DFT results

## methylated amorphous SiO2 (a model of SiOCH), with 2.8 Si-CH3 and 1.4 OH per nm², carrying the product of O-H* + Ru(cymene)(chd) → O-Ru(cymene)(chd·H)*, reaction Ru(cymene)(chd·H)* + H2 → Ru(chd·H)(H2)* + cymene (with further changes of bonds), 1.45 nm² cell
ωB97M-V//r2SCAN+rVV10 results
remark: not checked against measurements; a lower path may exist; one patch of a glass that a learned potential made; the slab may have a lower form
activation barrier from the adsorbed state: 1.52 eV
ETS relative to the separated reactants: 1.42 eV

## bare a-HfO2, etch step *HfF + HF(g) → *HfF-F + H (on 1 O) (HF splitting its H-F bond; once the site has reacted with 1 HF), 1.19 nm² cell
RPBE//r2SCAN+rVV10 results
remark: not checked against measurements; one patch of a glass that a learned potential made
activation energy from the adsorbed state: 0.60 eV
transition state energy with respect to the separated reactants: 0.44 eV
transition-state energy relative to the final state, ETS − EFS: 0.16 eV

## fluorinated (110) face of rutile-phase SnO2 carrying 9.3 fluorine atoms per square nanometer, ligand transfer F* + SiCl4 → Cl* + SiFCl3, which hands Cl to a top Sn atom (originally bonded to 5 O and 1 F), 1.29 nm² cell
HSE06-D3(BJ)//r2SCAN+rVV10 results
remark: r2SCAN+rVV10 missed its lab check on barriers; sensitive to the slab's thickness
activation energy from the adsorbed state: 1.24 eV
transition state energy with respect to the separated reactants: 0.72 eV
Ea,rev (from the adsorbed products): 2.01 eV
overall energy barrier, desorption included (largest energy rise from any state to any later state): 1.24 eV

## otherwise hydrogen-terminated Si(001) 2x1 surface, reaction SiH2CH3* → SiH* + CH4(g) (elimination from an adsorbed fragment; the group's CH3 leaves with one of its own H atoms) at the two atoms of one dimer (Si-SiH2CH3 and Si-H), 2.36 nm² cell
RPBE//r2SCAN+rVV10 results
remark: not checked against measurements
forward reaction barrier, Ea,fwd: 2.67 eV
activation energy of the reverse reaction starting from the adsorbed products: 1.07 eV

## bare TiN(100), reaction Mo(NtBu)2(NMe2)2 → Mo(NtBu)2(NMe2)* + NMe2* (Mo(NtBu)2(NMe2)2 = bis(tert-butylimido)bis(dimethylamido)molybdenum), 1.78 nm² cell
optB88-vdW//r2SCAN+rVV10 results
remark: r2SCAN+rVV10 missed its lab check on barriers
activation barrier from the adsorbed state: 1.32 eV
ETS relative to the separated reactants: -2.62 eV

## otherwise hydrogen-terminated Si(001) 2x1 surface, reaction PH3(g) → PH2* + H* (dissociative adsorption; PH2 goes to the Si atom and H to the Ge atom) at the two atoms of one dimer (bare Si and bare Ge), 2.36 nm² cell
HSE06-D3(BJ)//r2SCAN+rVV10 results
remark: r2SCAN+rVV10 missed its lab check on barriers
activation energy from the adsorbed state: 0.80 eV
ETS relative to separated reactants: -0.51 eV
reverse barrier height Eb,rev: 1.68 eV

## β-Si3N4(0001) with 6.0 OH and 6.0 NH per nm², reaction O-H* + HfCp2Me2 → O-Hf(C5H5)Me2* + CpH (HfCp2Me2 = bis(cyclopentadienyl)dimethylhafnium), 1.50 nm² cell
r2SCAN+rVV10 results
remark: this method missed its lab check on barriers; the slab has a lower form
activation barrier from the adsorbed state: 1.69 eV
ETS relative to the separated reactants: 0.99 eV

## unpassivated, adsorbate-free Ge(001) surface, 2×1, reaction AsH3(g) → AsH2* + H* (dissociative adsorption) at neighbouring atoms of two dimers in one row (bare Ge and bare Ge), 2.56 nm² cell
HSE06-D3(BJ)//r2SCAN+rVV10 results
remark: r2SCAN+rVV10 missed its lab check on barriers
activation energy from the adsorbed state: 0.52 eV
ETS relative to separated reactants: -0.45 eV
reverse barrier height Eb,rev: 1.15 eV